Calculated properties

HSE06 on r2SCAN geometries predicts that an In atom (neighbours O at 2.12, 2.12 and 2.13 Å; nearest metal In at 3.25 Å; 2.36 Å from the defect) with the most spin in its sphere at an O vacancy (charge +1; the missing O was bonded to 3 In and 1 Ga; nearest metals In at 2.3 Å, Ga at 2.3 Å, In at 2.4 Å, In at 2.5 Å and In at 3.6 Å) in reduced-density amorphous InGaZnO4 (ρ = 4.75 g cm⁻³) (remark: not checked against measurements; a learned potential made the glass; this method's Ga and In couplings were 30 to 70% too small in two measured radicals; the isotropic part lacks core polarization; this form is never the stable one in HSE06) has a ¹¹⁵In Fermi contact hyperfine coupling of 2591 MHz, a ¹¹⁵In A-tensor principal value (smallest by absolute value) of 2511 MHz, a ¹¹⁵In HFCC (intermediate-magnitude principal component) of 2513 MHz and a principal value of A(¹¹⁵In) with the largest magnitude of 2750 MHz.